Zr$_2$CSn MAX phase
functional: PW91
mean atomic volume: 18 A^3/atom

HfTaV$_2$Si$_4$ in Pmmm
functional: PET-MAD-S 1.6 (machine-learned potential)
ΔE$_f$: -0.3 eV/atom